compound; symmetry; system; method; remark; result
RhCu6Au (021); Cmcm; -; r2SCAN; -; "energy of CH4's fragments side by side in r2SCAN 0.01 eV; adsorption energy of whole CH4 in r2SCAN -0.15 eV"
TmNi2P2 (101); Pnma; -; r2SCAN; on the Tm side of (101), C next to Tm, H to P and Tm; energy of CH4's fragments side by side in r2SCAN 0.25 eV
Lu2CuAgPb2 (01-12); P3m1; -; r2SCAN; on the Pb side of (01−12), nearest to Cu and Lu; energy of CH4's fragments side by side in r2SCAN -0.53 eV
NdNi2Ge2 (100); I4/mmm; -; r2SCAN; on (100), nearest to Ni; energy of CH4's fragments side by side in r2SCAN -0.59 eV
La3Pt4Cu4 (121); Immm; -; r2SCAN; on (121), nearest to Cu and Pt; energy of CH4's fragments side by side in r2SCAN 0.24 eV
Ni3RhGa3Ge (10-11); R3; -; r2SCAN; on the second side of (10−11), nearest to Ni; energy of CH4's fragments side by side in r2SCAN 0.84 eV
Rh8Cu3Sn6 (0001); R-3; -; r2SCAN; on (0001), nearest to Rh; energy of CH4's fragments side by side in r2SCAN 0.60 eV
ZrCo2Si2; I4/mmm; (103) surface; r2SCAN; on (103), nearest to Co; energy of CH4's fragments side by side in r2SCAN 0.40 eV